Calculated properties

ωB97M-V//r²SCAN+rVV10 run on aminated (001) surface of monoclinic HfO2 with bridging NH2 and OH densities of 3.8 and 3.8 nm⁻², respectively, reaction O-H* + Ru(tmm)(CO)3 → O-Ru(CO)3(tmm·H)* (Ru(tmm)(CO)3 = tricarbonyl(trimethylenemethane)ruthenium), 1.06 nm² of surface per supercell (remark: r2SCAN+rVV10 missed its lab check on barriers; a lower path may exist; crowded by its periodic images; the slab has a lower form) finished: E_TS relative to the separated reactants = 2.04 eV
rev-vdW-DF2//r²SCAN+rVV10 run on bare Cu(111), reaction Ru(PhEt)(Et-chd) → Ru(PhEt)* + Et-chd* (Ru(PhEt)(Et-chd) = (1-ethyl-1,4-cyclohexadiene)(ethylbenzene)ruthenium) at a full inhibitor layer of aniline (bound by aniline → C6H6N* + ½ H2; 5.4 per nm²), 1.48 nm² cell (remark: not checked against measurements; a surface atom is drawn up, over an unknown barrier; from a constrained structure, not a true saddle) finished: E_TS relative to the separated reactants = 3.13 eV, activation barrier from the adsorbed state = 3.76 eV, E_TS(inhibited) − E_TS(uninhibited), each at its best site = 2.92 eV
r²SCAN+rVV10 run on amorphous SiO2 surface bearing 4.1 OH groups per nm², reaction [C4H12NSi]* + Mo(MeCp)(CO)2(NO) → [C4H12NSi]Mo(MeCp)(CO)(NO)* + CO (Mo(MeCp)(CO)2(NO) = dicarbonyl(methylcyclopentadienyl)(nitrosyl)molybdenum) at a full inhibitor layer of bis(dimethylamino)dimethylsilane (bound by SiMe2(NMe2)2 + H* → SiC4H12N* + C2H7N; 2.1 per nm²), less one molecule per cell,, 1.45 nm² of surface per supercell (remark: an unconfirmed saddle; one patch of a glass that a learned potential made; the reference layer relaxed to a lower form; the slab has a lower form) finished: partial charge of the reacting N atom at the transition state from Bader analysis = -1.45 e, partial charge of the reacting Mo atom at the transition state from Bader analysis = 1.55 e, partial charge of the reacting C atom at the transition state from Bader analysis = 0.99 e
transition-state theory on optB88-vdW//r²SCAN+rVV10 run on bare TiN(100), reaction [C8H17O3P]H* + Ru(EtCp)2 → [C8H17O3P]Ru(EtCp)* + EtCpH (Ru(EtCp)2 = bis(ethylcyclopentadienyl)ruthenium) at a full inhibitor layer of octylphosphonic acid (bound by OctPO3H2 → PC8H18O3* + ½ H2; 5.0 per nm²), 1.78 nm² cell, gas at 10 Pa (remark: not checked against measurements; from a constrained structure, not a true saddle; its electronic state is in doubt; the final products' energy is unknown; with estimated vibrations) finished: log10 of the net rate per site in s⁻¹ at 150 °C, ignoring competing reactions = -90.2, log10 of the net rate per site in s⁻¹ at 250 °C, ignoring competing reactions = -73.1, log10 of the net rate per site in s⁻¹ at 350 °C, ignoring competing reactions = -61.5
r²SCAN+rVV10 run on H-terminated Ru(0001) with one H atom in every fcc hollow, reaction Hf(NMe2)4 → Hf(NMe2)3* + NMe2* (Hf(NMe2)4 = tetrakis(dimethylamido)hafnium), 1.01 nm² of surface per supercell (remark: this method missed its lab check on barriers; from a constrained structure, not a true saddle) finished: activation barrier from the adsorbed state = 0.68 eV, E_TS relative to the separated reactants = -0.49 eV
r²SCAN+rVV10 run on amorphous Al2O3 surface bearing 7.2 OH groups per nm², reaction [C2H3O2]* + MoO2(acac)2 → acac* + [C2H3O2]MoO2(acac)* (MoO2(acac)2 = bis(acetylacetonato)dioxomolybdenum) at a full inhibitor layer of acetic acid (bound by AcOH + OH* → C2H3O2* + H2O; 5.4 per nm²), 1.11 nm² of surface per supercell (remark: not checked against measurements; a higher saddle may lie on the way; from a constrained structure, not a true saddle; one patch of a glass that a learned potential made; the reference layer relaxed to a lower form; the slab has a lower form) finished: E_TS relative to the separated reactants = 1.75 eV
transition-state theory on r²SCAN+rVV10 run on bare W(110) surface, reaction Ru(tmm)(CO)3 → Ru(tmm)(CO)3* (between the inhibitors; Ru(tmm)(CO)3 = tricarbonyl(trimethylenemethane)ruthenium) at a full inhibitor layer of butanal (bound by butanal → C4H7O* + ½ H2; 4.0 per nm²), less one molecule per cell,, 1.48 nm² periodic slab, gas held at 10 Pa (remark: not checked against measurements; from a constrained structure, not a true saddle; the inhibitors move aside, over an unknown barrier; the top may be a constrained point on the way into the layer; the top may be too high; with estimated vibrations) finished: log10 of the net rate per site in s⁻¹ at 150 °C, ignoring competing reactions = -0.7, log10 of the net rate per site in s⁻¹ at 250 °C, ignoring competing reactions = -1.2, log10 of the net rate per site in s⁻¹ at 350 °C, ignoring competing reactions = -1.4